Simulation summary

Formula	Case	Theory	Remark	W_sep, cleavage plane in MoSi2 behind its interfacial layer [J m⁻²]
the coincidence interface of tetragonal MoSi2(110) with Ru(0001)	matched at 7:19 surface cells, rotated by 4.2°, Ru strained by 1.6% and 1.3%	DFT-r2SCAN	not checked against measurements; an idealized interface	3.73